Within r2SCAN, a C vacancy near the interface of SiO2 on the polar faces of 4H-SiC (model 3) (5.8 Å into the 4H-SiC from interface 2, the C face, (000-1), of 4H-SiC against SiO2, at a site bonded to 4 Si) (remark: one site in one model; the same calculation in HSE06 missed its lab check) is found to have an effective correlation energy U (charge +1) of 0.24 eV, an effective correlation energy U (charge 0) of 1.02 eV and an effective correlation energy U (charge -1) of 0.02 eV. Within HSE06, an Al vacancy near the SiO2/Al0.25Ga0.75N interface, polar faces of Al0.25Ga0.75N (0.6 Å into the Al0.25Ga0.75N from interface 1, the metal face, (0001), of Al0.25Ga0.75N against SiO2, at a site bonded to 3 N + 1 O) (remark: one site in one model; a broken-symmetry spin state; this method missed its lab check) is found to have an effective correlation energy U (charge -1) of 0.75 eV. Within r2SCAN, an O vacancy near the interface of HfO2/SiO2 on the (110) surface of Si (0.8 Å into the amorphous SiO2 from interface 1, the upper (110) face of Si against SiO2, at a site bonded to 2 Si) (remark: one site in one model; the same calculation in HSE06 missed its lab check) is found to have an effective correlation energy U (charge +1) of 0.15 eV. the W_Hf defect near the amorphous HfO2/1L WSe2 interface (1.8 Å into the amorphous HfO2 from interface 1, at a site bonded to 5 O) was studied in TASK (remark: one site in one model; includes a wider rearrangement of the stack; not converged with the cell's size; the same calculation in HSE06 missed its lab check), where its effective correlation energy U (charge 0) equals 0.24 eV and its effective correlation energy U (charge -1) equals 0.05 eV. Within HSE06, interstitial O atom in the vicinity of the a-HfO2/a-In3GaZn2O8 interface (4.3 Å into the amorphous In3GaZn2O8 from interface 2, bonded to 1 In + 2 O at charge +2, bonded to 3 In + 1 Zn at charge -2) (remark: one site in one model; not converged with the cell's size; its depth differs with its charge; this method missed its lab check) is found to have an effective correlation energy U (charge +1) of -0.79 eV. Within HISS, interstitial O atom in the vicinity of the a-HfO2/a-Al2O3 interface (0.9 Å into the amorphous HfO2 from interface 1, bonded to 1 Hf + 1 O at charge +2, bonded to 2 Al + 1 Hf at charge -2) (remark: one site in one model; includes a wider rearrangement of the stack; not converged with the cell's size; the same calculation in HSE06 missed its lab check) is found to have an effective correlation energy U (charge +1) of 0.73 eV. Within r2SCAN, interstitial Si near the interface of Si4O5N2 on Si(001) (1.6 Å into the Si from interface 1, bonded to 5 Si at charge +2, bonded to 4 Si at charge -1) (remark: one site in one model; the defect moves or rebonds away from this site; its depth differs with its charge; the same calculation in HSE06 missed its lab check) is found to have an effective correlation energy U (charge +1) of 0.31 eV. Within r²SCAN+rVV10, an O vacancy near the interface of amorphous SiO2 on one-layer MoS2 (3.5 Å into the amorphous SiO2 from interface 2, at a site bonded to 2 Si) (remark: one site in one model; includes a wider rearrangement of the stack; not converged with the cell's size; the same calculation in HSE06 missed its lab check) is found to have an effective correlation energy U (charge +1) of -0.67 eV. Within HSE06, V_Si near the SiO2/Si0.75Ge0.25(001) interface (Si0.75Ge0.25 strain-relaxed) (1.2 Å into the Si0.75Ge0.25 from interface 1, at a site bonded to 1 Ge + 1 O + 2 Si) (remark: one site in one model; includes a wider rearrangement of the stack; the carrier is trapped on other atoms nearby; its rebonding leaves an atom further out short of a bond; not converged with the cell's size; this method missed its lab check) is found to have an effective correlation energy U (charge 0) of 0.88 eV. interstitial O atom in the vicinity of the a-HfO2/a-In2O3 interface (1.7 Å into the amorphous HfO2 from interface 2, bonded to 2 In + 1 O at charge +2, bonded to 2 Hf + 1 In at charge -2) was studied in HSE06 (remark: one site in one model; includes a wider rearrangement of the stack; the defect moves or rebonds away from this site; not converged with the cell's size; this method missed its lab check), where its effective correlation energy U (charge -1) equals -0.99 eV. Ga vacancy near the pseudomorphic Al0.25Ga0.75N/GaN(0001) interface (1.6 Å into the GaN from interface 2, the N face, (000-1), of GaN against Al0.25Ga0.75N, at a site bonded to 4 N) was studied in TASK (remark: one site in one model; the defect moves or rebonds away from this site; a broken-symmetry spin state; the same calculation in HSE06 missed its lab check), where its effective correlation energy U (charge +2) equals -1.12 eV and its effective correlation energy U (charge +1) equals 0.42 eV. interstitial O near the interface of amorphous La2O3 on amorphous SiO2 (1.8 Å into the amorphous La2O3 from interface 1, bonded to 4 La at charge +2, bonded to 4 La at charge -2) was studied in r2SCAN (remark: one site in one model; the defect moves or rebonds away from this site; not converged with the cell's size; its depth differs with its charge; the same calculation in HSE06 missed its lab check), where its effective correlation energy U (charge +1) equals -0.76 eV. Within TASK, interstitial H near the interfaces of ZrO2 on an interfacial SiO2 layer on Si(001) (0.4 Å into the amorphous ZrO2 from interface 2, the first interface of SiO2 with ZrO2, bonded to 1 O at charge +1, bonded to 2 Zr at charge -1) (remark: one site in one model; includes a wider rearrangement of the stack; the H stays a proton, with its electrons on the stack's own atoms; its depth differs with its charge; the same calculation in HSE06 missed its lab check) is found to have an effective correlation energy U (charge 0) of -2.27 eV. Within r2SCAN, a silicon vacancy close to the Si(111)/SiO2 interface (8.0 Å into the Si from interface 1, at a site bonded to 4 Si) (remark: one site in one model; a nearby site is lower; a lower state of another sort isn't counted; the same calculation in HSE06 missed its lab check) is found to have an effective correlation energy U (charge 0) of 0.74 eV, an effective correlation energy U (charge -1) of 0.01 eV and an effective correlation energy U (charge -2) of 0.88 eV. a silicon vacancy close to the Si(001)/Si2N2O interface (0.9 Å into the Si from interface 2, at a site bonded to 1 N + 1 O + 2 Si) was studied in HSE06 (remark: one site in one model; the carrier is trapped on other atoms nearby; a broken-symmetry spin state; this method missed its lab check), where its effective correlation energy U (charge 0) equals 0.66 eV. Within r2SCAN, interstitial O near the SiO2/GaN(1-100) interface (0.5 Å into the amorphous SiO2 from interface 1, bonded to 2 Si at charge 0, bonded to 2 Si at charge -2) (remark: one site in one model; the defect moves or rebonds away from this site; not converged with the cell's size; the same calculation in HSE06 missed its lab check) is found to have an effective correlation energy U (charge -1) of -0.55 eV. Within HSE06, interstitial O in amorphous In-Zn-O with an In/Zn atomic ratio of 2/1 (at a site where it rests at charge 0 as a peroxide ion, with O bonded to In at 2.16 Å, In at 2.36 Å, In at 2.43 Å, In at 2.57 Å, and O bonded to In at 2.20 Å, In at 2.31 Å) (remark: a learned potential made the glass; not checked against measurements, and a related check on crystals missed; a single hole may be bound too weakly; one site in one model; includes a lasting rearrangement of the glass; a lower form of another sort isn't counted) is found to have an effective correlation energy U of -0.93 eV. near-interface V_Ge in a SiO2/Si0.5Ge0.5(001) stack (Si0.5Ge0.5 strained to the Si lattice) (4.9 Å into the Si0.5Ge0.5 from interface 1, at a site bonded to 2 Ge + 2 Si) was studied in HISS (remark: one site in one model; the same calculation in HSE06 missed its lab check), where its effective correlation energy U (charge 0) equals 0.32 eV. Within r²SCAN+rVV10, an O vacancy near the interface of amorphous HfO2 on one-layer MoS2 (3.0 Å into the amorphous HfO2 from interface 2, at a site bonded to 4 Hf) (remark: one site in one model; a lower electronic state wasn't relaxed; a nearby site is lower; a lower state of another sort isn't counted; a lower structure may be missing; the same calculation in HSE06 missed its lab check) is found to have an effective correlation energy U (charge +1) of 0.08 eV. Within TASK, a missing oxygen atom near the interface of o-HfO2(100) on a-SiO2 (4.5 Å into the orthorhombic HfO2 from interface 1, at a site bonded to 3 Hf) (remark: one site in one model; the same calculation in HSE06 missed its lab check) is found to have an effective correlation energy U (charge 0) of 1.22 eV and an effective correlation energy U (charge -1) of -0.27 eV. near-interface N_O in an a-Al2O3/a-InGa3Zn2O8 stack (1.2 Å into the amorphous Al2O3 from interface 1, at a site bonded to 2 Al + 1 Ga) was studied in HISS (remark: one site in one model; not converged with the cell's size; the same calculation in HSE06 missed its lab check), where its effective correlation energy U (charge +1) equals 0.21 eV and its effective correlation energy U (charge 0) equals 0.45 eV. As_Ga close to the Al2O3–GaAs(001) interface, GaAs As-terminated (8.1 Å into the GaAs from interface 2, the lower As-terminated (001) face of GaAs against Al2O3, at a site bonded to 4 As) was studied in HISS (remark: one site in one model; the same calculation in HSE06 missed its lab check), where its effective correlation energy U (charge +1) equals 0.38 eV. As-on-Al substitution close to the Al2O3/In0.5Ga0.5As(001) interface, In0.5Ga0.5As cation-terminated (3.2 Å into the amorphous Al2O3 from interface 1, the upper cation-terminated (001) face of In0.5Ga0.5As against Al2O3, at a site bonded to 4 O) was studied in HISS (remark: one site in one model; not converged with the cell's size; the same calculation in HSE06 missed its lab check), where its effective correlation energy U (charge +1) equals -2.39 eV. a Ga vacancy near the interface of pseudomorphic Al0.5Ga0.5N on GaN(0001) (4.1 Å into the Al0.5Ga0.5N from interface 1, the Ga face, (0001), of GaN against Al0.5Ga0.5N, at a site bonded to 4 N) was studied in HSE06 (remark: one site in one model; the defect moves or rebonds away from this site; not converged with the cell's size; this method missed its lab check), where its effective correlation energy U (charge +3) equals 0.98 eV. interstitial O atom in the vicinity of the a-ZrO2/a-Al2O3 interface (4.9 Å into the amorphous Al2O3 from interface 1, bonded to 2 Al + 1 O at charge +2, bonded to 4 Al at charge -2) was studied in TASK (remark: one site in one model; includes a wider rearrangement of the stack; not converged with the cell's size; the same calculation in HSE06 missed its lab check), where its effective correlation energy U (charge 0) equals 1.69 eV and its effective correlation energy U (charge -1) equals -0.19 eV. Within r2SCAN, interstitial O in amorphous Ga-Zn-O with an Ga/Zn atomic ratio of 1/1 (at a site where it rests at charge 0 as a peroxide ion, with O bonded to Ga at 1.98 Å, Zn at 2.15 Å, and O bonded to Ga at 1.92 Å, Zn at 1.98 Å, Zn at 2.15 Å) (remark: a learned potential made the glass; not checked against measurements, and a related check on crystals missed; a single hole may be bound too weakly; one site in one model) is found to have an effective correlation energy U of -0.21 eV. interstitial H near the Si(001)/HfO2 interface (0.7 Å into the amorphous HfO2 from interface 1, the upper (001) face of Si against HfO2, bonded to 1 O at charge +1, bonded to 1 Hf + 1 Si at charge -1) was studied in r2SCAN (remark: one site in one model; its rebonding leaves an atom further out short of a bond; its depth differs with its charge; the same calculation in HSE06 missed its lab check), where its effective correlation energy U (charge 0) equals -2.31 eV. Within HISS, interstitial H near the HfO2/GaN(0001) interface (4.6 Å into the amorphous HfO2 from interface 2, the N face, (000-1), of GaN against HfO2, bonded to 1 O at charge +1, bonded to 3 Hf at charge -1) (remark: one site in one model; the H stays a proton, with its electrons on the stack's own atoms; not converged with the cell's size; the same calculation in HSE06 missed its lab check) is found to have an effective correlation energy U (charge 0) of -2.09 eV. Within HSE06 (relaxed in HSE06), O interstitial in 2:3:1 (In:Ga:Zn) amorphous In-Ga-Zn oxide (at a site where it rests at charge 0 as a peroxide ion, with O bonded to Ga at 1.90 Å, In at 2.16 Å, and O bonded to Ga at 1.94 Å, Zn at 2.18 Å) (remark: a learned potential made the glass; not checked against measurements, and a related check on crystals missed; one site in one model; includes a lasting rearrangement of the glass) is found to have an effective correlation energy U of -0.66 eV. a germanium vacancy close to the Ge(001)/HfO2 interface (7.5 Å into the Ge from interface 1, the upper (001) face of Ge against HfO2, at a site bonded to 4 Ge) was studied in HISS (remark: one site in one model; not converged with the cell's size; an unsure charge correction; the same calculation in HSE06 missed its lab check), where its effective correlation energy U (charge -3) equals 0.39 eV. interstitial O atom in the vicinity of the a-Hf0.5Zr0.5O2/a-SiO2 interface (4.0 Å into the amorphous Hf0.5Zr0.5O2 from interface 1, bonded to 3 Hf + 1 O at charge +2, bonded to 1 Hf + 1 Si at charge -2) was studied in HISS (remark: one site in one model; includes a wider rearrangement of the stack; the defect moves or rebonds away from this site; not converged with the cell's size; its depth differs with its charge; the same calculation in HSE06 missed its lab check), where its effective correlation energy U (charge 0) equals 2.23 eV and its effective correlation energy U (charge -1) equals -1.38 eV. Within r2SCAN, V_Ga near the Si3N4/Al0.25Ga0.75N interface on the polar faces of Al0.25Ga0.75N (3.9 Å into the Al0.25Ga0.75N from interface 2, the N face, (000-1), of Al0.25Ga0.75N against Si3N4, at a site bonded to 4 N) (remark: one site in one model; a nearby site is lower; a lower state of another sort isn't counted; the defect moves or rebonds away from this site; not converged with the cell's size; the same calculation in HSE06 missed its lab check) is found to have an effective correlation energy U (charge -2) of 0.64 eV.